[r2SCAN meta-GGA] monoclinic YIr3P2 [No. 12]: ε2^inter(0.5 eV) = 24, ε2^inter(0.75 eV) = 17, ε2^inter(1 eV) = 16, ε2^inter(1.25 eV) = 18, ε2^inter(1.5 eV) = 19, ε2^inter(2 eV) = 18
[r2SCAN meta-GGA] trigonal Mg6IrAg2 [No. 164]: ε2^inter(3 eV) = 7.5, ε2^inter(5 eV) = 2.7
[r2SCAN meta-GGA] tetragonal AgAu5Zn [No. 123]: ε2^inter(3 eV) = 5.5, ε2^inter(5 eV) = 4.5
[r2SCAN meta-GGA] MgSn [Amm2]: ε2^inter(0.5 eV) = 121, ε2^inter(0.75 eV) = 73, ε2^inter(1 eV) = 46, ε2^inter(1.25 eV) = 39, ε2^inter(1.5 eV) = 33, ε2^inter(2 eV) = 15
[r2SCAN meta-GGA] monoclinic Ti6WGa5 [No. 12]: ε2^inter(0.5 eV) = 65, ε2^inter(0.75 eV) = 45, ε2^inter(1 eV) = 33, ε2^inter(1.25 eV) = 29, ε2^inter(1.5 eV) = 26, ε2^inter(2 eV) = 24
[r2SCAN meta-GGA] cubic Ti3TaC4 [No. 221]: ε2^inter(3 eV) = 18, ε2^inter(5 eV) = 11
[r2SCAN meta-GGA] cubic Fe6Al2B [No. 225]: ε2^inter(3 eV) = 13, ε2^inter(5 eV) = 5.8
[r2SCAN meta-GGA] Mg3RuRh2Sn3 [P-62m]: ε2^inter(3 eV) = 9.5, ε2^inter(5 eV) = 8.3
[r2SCAN meta-GGA] orthorhombic Sr3Mg8Zn3 [No. 71]: ε2^inter(0.5 eV) = 85, ε2^inter(0.75 eV) = 64, ε2^inter(1 eV) = 46, ε2^inter(1.25 eV) = 29, ε2^inter(1.5 eV) = 22, ε2^inter(2 eV) = 13
[r2SCAN meta-GGA] CaMg6Ag6 [Immm]: ε2^inter(3 eV) = 3.7, ε2^inter(5 eV) = 3.1
[r2SCAN meta-GGA] monoclinic SrZn3Ga2 [No. 12]: ε2^inter(3 eV) = 15, ε2^inter(5 eV) = 4.8
[r2SCAN meta-GGA] LaPdCuGa2 [P4/nmm]: ε2^inter(3 eV) = 6.4, ε2^inter(5 eV) = 6.8
[r2SCAN meta-GGA] cubic RhCu7 [No. 225]: ε2^inter(3 eV) = 8.5, ε2^inter(5 eV) = 5.7
[r2SCAN meta-GGA] orthorhombic Ag5In [No. 38]: ε2^inter(0.5 eV) = 86, ε2^inter(0.75 eV) = 53, ε2^inter(1 eV) = 48, ε2^inter(1.25 eV) = 28, ε2^inter(1.5 eV) = 17, ε2^inter(2 eV) = 9.1
[r2SCAN meta-GGA] Zr2NiGeSi [C2/m]: ε2^inter(0.5 eV) = 50, ε2^inter(0.75 eV) = 34, ε2^inter(1 eV) = 27, ε2^inter(1.25 eV) = 23, ε2^inter(1.5 eV) = 23, ε2^inter(2 eV) = 19
[r2SCAN meta-GGA] cubic Ti2IrAl [No. 216]: ε2^inter(3 eV) = 19, ε2^inter(5 eV) = 12